Q: What does r²SCAN with semicore states give for an O atom (bonded to 3 In and 1 Zn at 1.89 to 2.32 Å) in amorphous InGaZnO4 (cooled at 270 K/ps) (defect-free, quenched sample 4) (remark: such values missed their lab check; a learned potential made the glass)?
A: The nuclear quadrupole coupling constant C_Q of ¹⁷O is 2.61 MHz.

Task: estimate the HSE06 on r²SCAN geometries result for an O atom (bonded to 2 In and 2 Zn; 2.41 Å from the defect) at interstitial H (charge -1; as H on metal; nearest metals Zn at 1.7 Å, Zn at 1.7 Å, Zn at 1.8 Å, Zn at 2.8 Å and In at 3.2 Å) in amorphous indium zinc oxide with an atomic In:Zn ratio of 1:2 (remark: such values missed their lab check; a learned potential made the glass; it may ionize in a larger cell; usually not the lowest form at this charge).
Answer: nuclear quadrupole coupling constant C_Q of ¹⁷O 2.70 MHz